Ti2C in Pbcn
functional: r²SCAN
absorptive part of the interband relative permittivity at 0.5 eV: 64
absorptive part of the interband relative permittivity at 0.75 eV: 45
absorptive part of the interband relative permittivity at 1 eV: 29
absorptive part of the interband relative permittivity at 1.25 eV: 21
absorptive part of the interband relative permittivity at 1.5 eV: 20
absorptive part of the interband relative permittivity at 2 eV: 13

AgNiLa2 in P2_1/m
functional: r²SCAN
absorptive part of the interband relative permittivity at 3 eV: 9.9
absorptive part of the interband relative permittivity at 5 eV: 5.0

PdNi2Co in P4/mmm
functional: r²SCAN
absorptive part of the interband relative permittivity at 3 eV: 11
absorptive part of the interband relative permittivity at 5 eV: 4.7

Y2In2Ga in C2/m
functional: r²SCAN
absorptive part of the interband relative permittivity at 3 eV: 15
absorptive part of the interband relative permittivity at 5 eV: 8.4

CaMgAgGe2 in I-4m2
functional: r²SCAN
absorptive part of the interband relative permittivity at 0.5 eV: 10
absorptive part of the interband relative permittivity at 0.75 eV: 6.3
absorptive part of the interband relative permittivity at 1 eV: 5.6
absorptive part of the interband relative permittivity at 1.25 eV: 8.8
absorptive part of the interband relative permittivity at 1.5 eV: 12
absorptive part of the interband relative permittivity at 2 eV: 18

Al4Zn3 in P6/mmm
functional: r²SCAN
absorptive part of the interband relative permittivity at 3 eV: 6.9
absorptive part of the interband relative permittivity at 5 eV: 1.3

Pd2CuAg6 in C2/m
functional: r²SCAN
absorptive part of the interband relative permittivity at 0.5 eV: 27
absorptive part of the interband relative permittivity at 0.75 eV: 13
absorptive part of the interband relative permittivity at 1 eV: 11
absorptive part of the interband relative permittivity at 1.25 eV: 11
absorptive part of the interband relative permittivity at 1.5 eV: 11
absorptive part of the interband relative permittivity at 2 eV: 10

Ga3Pd2Sr4 in C2/m
functional: r²SCAN
absorptive part of the interband relative permittivity at 3 eV: 5.2
absorptive part of the interband relative permittivity at 5 eV: 3.9

Al2Cu4Zr3 in C2/m
functional: r²SCAN
absorptive part of the interband relative permittivity at 0.5 eV: 91
absorptive part of the interband relative permittivity at 0.75 eV: 54
absorptive part of the interband relative permittivity at 1 eV: 34
absorptive part of the interband relative permittivity at 1.25 eV: 29
absorptive part of the interband relative permittivity at 1.5 eV: 23
absorptive part of the interband relative permittivity at 2 eV: 14

Au6NbHf in C2/m
functional: r²SCAN
absorptive part of the interband relative permittivity at 0.5 eV: 70
absorptive part of the interband relative permittivity at 0.75 eV: 42
absorptive part of the interband relative permittivity at 1 eV: 31
absorptive part of the interband relative permittivity at 1.25 eV: 24
absorptive part of the interband relative permittivity at 1.5 eV: 21
absorptive part of the interband relative permittivity at 2 eV: 16

Mo3Ta3B4 in Amm2
functional: r²SCAN
absorptive part of the interband relative permittivity at 0.5 eV: 61
absorptive part of the interband relative permittivity at 0.75 eV: 51
absorptive part of the interband relative permittivity at 1 eV: 40
absorptive part of the interband relative permittivity at 1.25 eV: 33
absorptive part of the interband relative permittivity at 1.5 eV: 28
absorptive part of the interband relative permittivity at 2 eV: 22

AlNb4C2S in P-6m2
functional: r²SCAN
absorptive part of the interband relative permittivity at 0.5 eV: 76
absorptive part of the interband relative permittivity at 0.75 eV: 51
absorptive part of the interband relative permittivity at 1 eV: 53
absorptive part of the interband relative permittivity at 1.25 eV: 33
absorptive part of the interband relative permittivity at 1.5 eV: 22
absorptive part of the interband relative permittivity at 2 eV: 14

SnPd3Sb2 in P2_1/m
functional: r²SCAN
absorptive part of the interband relative permittivity at 0.5 eV: 100
absorptive part of the interband relative permittivity at 0.75 eV: 49
absorptive part of the interband relative permittivity at 1 eV: 35
absorptive part of the interband relative permittivity at 1.25 eV: 30
absorptive part of the interband relative permittivity at 1.5 eV: 25
absorptive part of the interband relative permittivity at 2 eV: 18

ZnRu2Mg in P4mm
functional: r²SCAN
absorptive part of the interband relative permittivity at 3 eV: 29
absorptive part of the interband relative permittivity at 5 eV: 8.4

Zn3PtSc3Si2 in P-62m
functional: r²SCAN
absorptive part of the interband relative permittivity at 0.5 eV: 33
absorptive part of the interband relative permittivity at 0.75 eV: 37
absorptive part of the interband relative permittivity at 1 eV: 32
absorptive part of the interband relative permittivity at 1.25 eV: 24
absorptive part of the interband relative permittivity at 1.5 eV: 16
absorptive part of the interband relative permittivity at 2 eV: 20

Ga3IrMg2 in R-3m
functional: r²SCAN
absorptive part of the interband relative permittivity at 3 eV: 15
absorptive part of the interband relative permittivity at 5 eV: 9.7